{"formula": "AgAlSeS", "sg": "Cc", "xc": "r2SCAN", "largest linear electro-optic coefficient [pm/V]": 2.59, "maximum electro-optic figure of merit n³r [pm/V]": 35.7, "largest n³r divided by the dielectric constant along the field [pm/V]": 4.35}
{"formula": "LiZnN", "sg": "F-43m", "xc": "r2SCAN", "largest linear electro-optic coefficient [pm/V]": 5.79, "maximum electro-optic figure of merit n³r [pm/V]": 94.6, "largest n³r divided by the dielectric constant along the field [pm/V]": 6.49, "n": 2.537}
{"formula": "Zr7O11N2", "sg": "P1", "xc": "r2SCAN", "largest linear electro-optic coefficient [pm/V]": 2.65, "maximum electro-optic figure of merit n³r [pm/V]": 34.7, "largest n³r divided by the dielectric constant along the field [pm/V]": 1.04}
{"formula": "Ba2MgAs2", "sg": "Cmc21, orthorhombic", "xc": "r2SCAN and r2SCAN+rVV10", "largest linear electro-optic coefficient [pm/V]": 3.63, "maximum electro-optic figure of merit n³r [pm/V]": 86.1, "largest n³r divided by the dielectric constant along the field [pm/V]": 5.61}
{"formula": "Sr2ZnSi2O7", "sg": "P-421m, tetragonal", "xc": "r2SCAN", "largest linear electro-optic coefficient [pm/V]": 0.57, "maximum electro-optic figure of merit n³r [pm/V]": 2.72, "largest n³r divided by the dielectric constant along the field [pm/V]": 0.31}
{"formula": "K2CdSn", "sg": "Cmcm, orthorhombic", "xc": "r2SCAN", "largest linear electro-optic coefficient [pm/V]": 0.00, "maximum electro-optic figure of merit n³r [pm/V]": 0.00, "largest n³r divided by the dielectric constant along the field [pm/V]": 0.00}
{"formula": "dravite tourmaline NaMg3Al6Si6O18(BO3)3(OH)4", "xc": "r2SCAN", "largest linear electro-optic coefficient [pm/V]": 1.03, "maximum electro-optic figure of merit n³r [pm/V]": 4.27, "largest n³r divided by the dielectric constant along the field [pm/V]": 0.79}
{"formula": "Rb2Al2Si3O10", "sg": "Fdd2, orthorhombic", "xc": "r2SCAN", "largest linear electro-optic coefficient [pm/V]": 1.60, "maximum electro-optic figure of merit n³r [pm/V]": 5.74, "largest n³r divided by the dielectric constant along the field [pm/V]": 0.80}
{"formula": "Sr3Ga3Ge2SbO14", "sg": "P321", "xc": "r2SCAN", "largest linear electro-optic coefficient [pm/V]": 1.10, "maximum electro-optic figure of merit n³r [pm/V]": 6.36, "largest n³r divided by the dielectric constant along the field [pm/V]": 0.59}
{"formula": "NdPO4", "sg": "P6222, hexagonal", "xc": "r2SCAN", "largest linear electro-optic coefficient [pm/V]": 0.06, "maximum electro-optic figure of merit n³r [pm/V]": 0.28, "largest n³r divided by the dielectric constant along the field [pm/V]": 0.04}
{"formula": "Ag2HgSiS4", "sg": "Pmn21, orthorhombic", "xc": "r2SCAN", "largest linear electro-optic coefficient [pm/V]": 7.29, "maximum electro-optic figure of merit n³r [pm/V]": 135, "largest n³r divided by the dielectric constant along the field [pm/V]": 10.5}
{"formula": "Ca4DyO(BO3)3", "sg": "Cm, monoclinic", "xc": "r2SCAN", "largest linear electro-optic coefficient [pm/V]": 2.17, "maximum electro-optic figure of merit n³r [pm/V]": 11.6, "largest n³r divided by the dielectric constant along the field [pm/V]": 1.10}